Calculated properties

At the r²SCAN+rVV10 level, Sr₂BeAl intermetallic (space group R3m) (remark: the magnetic order is undecided) shows a maximum local moment m_max of 0.10 Bohr magnetons, a saturation magnetization of 0.05 T and a magnitude of the spin polarisation P at the Fermi energy of 8 %.
According to r²SCAN+rVV10, BiSb₄S₈ (space group F4̄3m) has a mean atomic volume of 28.0 A^3/atom.
According to Boltzmann equation in the hybrid HSE06, CsKPdC₂ (cesium potassium palladium carbide) (space group C2/m) (temperature: 300) has an orientationally averaged κ_ph at T = 300 K from the BTE with HSE06 force constants of 3.66 W/m·K, a lattice thermal conductivity along the least conductive direction at 300 K (BTE, HSE06) of 0.86 W/m·K, a ratio of largest to smallest principal lattice thermal conductivity at 300 K from the phonon Boltzmann equation at the HSE06 level of 10.71, an average phonon linewidth as a percentage of frequency at 300 K from a BTE calculation at the HSE06 level of 4.39 % and a κ_C/(κ_P + κ_C) at 300 K (phonon BTE, HSE06) of 8.32 %.
At the r²SCAN+rVV10 level, Bi(PO₃F)(IO₃) (space group P2₁/c) shows an elastic shear modulus of 29 GPa and a Young's modulus (Y) of 69 GPa.
According to r2SCAN, Sc3ZrN4 (space group Cmmm) has a volumetric mass density of 5.07 g/cm³, a formation energy with respect to competing phases of -3 meV per atom and a density of states at the Fermi energy of 0.15 per eV per atom.
At the Meep, on r²SCAN level, HfIrSn intermetallic (space group P6̄2c) shows a dense-line contrast of the mask of 93.9 % and a mask-induced best-focus difference between two pitches of 7.5 nm.
At the r2SCAN level, CsRb5BaSi8O20 (space group Pm) shows a lattice contribution to the thermal conductivity at 300 K, maximized over direction (Boltzmann equation, r2SCAN functional) of 1.16 W/m·K.
According to r2SCAN, ScBe2B (space group Cmcm) has a volumetric mass density of 2.83 g/cm³, a formation energy with respect to competing phases of 112 meV per atom, an atomization energy per atom of 4.81 eV/atom and a density of states at the Fermi energy of 0.34 per eV per atom.
At the r²SCAN, Reuss's bound at 300 K level, MnCrN₂ (manganese chromium nitride) (space group P4/mmm) shows a r2SCAN-calculated K_Reuss at 300 K of 238.7 GPa.
At the r²SCAN+U level, CuPd₂O₃ (copper palladium oxide) (space group Cccm) shows a formation enthalpy of -0.74 eV/atom.
At the r²SCAN+rVV10 level, Ga₅As₅H₅IBr₄ (space group Pmn2₁) shows a mean atomic volume of 23.3 A^3/atom.
At the r2SCAN level, FeCo₂Ni₃Pt₃ intermetallic (space group Pmmm) shows a magnetic moment of 1.23 Bohr magnetons per atom.
According to r2SCAN, the (10-10) surface of Hf5Ge3C (space group P63/mcm) has a vacuum work function of 4.40 eV.
According to r²SCAN+rVV10, GaAsHCl (space group P3m1) has a volumetric mass density of 3.53 g/cm³, a formation energy with respect to competing phases of 20 meV per atom and an atomization energy per atom of 3.01 eV/atom.
According to r²SCAN+rVV10, the (100) face of W₃Mo intermetallic (space group Pm3̄n) has a surface energy of 3.84 J m-2.
At the r2SCAN level, TaO(AsO4) (space group Cmc21) shows a bulk elastic modulus of 62 GPa.
At the PBEsol level, FePd (iron palladium) (space group P4/nmm) shows an average transport spin polarization P (phonon scattering only) of 90 %, a maximum spin polarization of the phonon-limited current over all directions of 97 %, a magnitude of the mean spin polarization P of the phonon-limited conductivity of 90 % and a phonon-limited resistivity along the most conductive direction at 300 K of 3.05 μΩ cm.
According to r2SCAN, HfCu intermetallic (space group P4/nmm) has a mean atomic volume of 16.7 A^3/atom.
According to r2SCAN, the (010) face of HfTi₂Nb₄Mo intermetallic (space group C2/m) has a surface energy of 2.16 J m-2.
In experiments on BAs (zincblende, F-43m), the thermal conductivity is 1000 W/(m K) (single crystal, grown by chemical vapor transport). According to r2SCAN, wurtzite boron monoarsenide (space group P6₃mc) (temperature: 300) has a lattice contribution to the thermal conductivity at 300 K, maximized over direction (Boltzmann equation, r2SCAN functional) of 1169.46 W/m·K, an average lattice thermal conductivity κ_L at 300 K without isotope scattering (Boltzmann transport equation, r2SCAN) of 1240.25 W/m·K, a relative weight of four-phonon processes in the scattering of heat-conducting phonons at 300 K (r2SCAN Boltzmann transport) of 24.5 %, a Λ at κ_cum/κ_L = 0.5 (r2SCAN phonon BTE, 300 K) of 1049.3 nm, a lattice thermal conductivity along the a axis at 300 K from the Boltzmann transport equation with r2SCAN of 1169.46 W/m·K and a κ_L along b at 300 K (r2SCAN, phonon BTE) of 1169.46 W/m·K.
At the rev-vdW-DF2 level, Pd₄TeSe₃ (space group R3m) shows a calculated band-gap energy of 0.00 eV.
According to r²SCAN, from the Fermi surface, rock-salt YS (space group Fm-3m) has a mean intraband plasma frequency of 6.93 eV.
As measured, MoN (hexagonal) has a density of 9.2 g/cm³ (298 K). At the r2SCAN level, WC-type molybdenum mononitride (space group P6̄m2) shows a volumetric mass density of 9.06 g/cm³, an atomization energy per atom of 5.62 eV/atom and a density of states at the Fermi energy of 0.53 per eV per atom.
At the r²SCAN+rVV10 level, Ba16NiZn2Si29 (space group Pmm2) (wavelength: 633, thickness: 10) shows a b* color value (+ yellow, − blue) of 2, a CIE 1976 a,b chroma of 7, a fraction of incident solar radiation absorbed by a flat surface of 50 %, a light transmittance τ_v of a layer of thickness 10 nm under daylight illumination of 48 %, a width of the photon-energy interval showing hyperbolic behaviour of 0.00 eV and a difference in %R between polarizations (λ = 633 nm) of 17 points.